Computed values

- clean W(110) surface, surface W atom (bonded to 10 W, and to 2 O of the adsorbate; 0.1 Å above the adsorbate-free surface's top heavy atom) beside reacted O2 (split into 2 × O (on W)), surface concentration Γ = 0.88 nm⁻²: r2SCAN+rVV10 (remark: other products may be lower) shortest bond length W-W 2.69 Å, longest bond length W-W 3.19 Å, shortest bond length W-O (to the adsorbate) 2.05 Å, longest bond length W-O (to the adsorbate) 2.08 Å